Calculated properties

compound  case  method  remark  ε(0/-1) − E_VBM, a-In2O3 [eV]
interstitial oxygen near the interface between amorphous HfO2 and the underlying amorphous In2O3  2.5 Å into the amorphous HfO2 from interface 1, bonded to 2 Hf + 1 O at charge +2, bonded to 3 Hf at charge -2  r²SCAN  one site in one model; a metastable level in HSE06; the defect moves or rebonds away from this site; the same calculation in HSE06 missed its lab check  0.80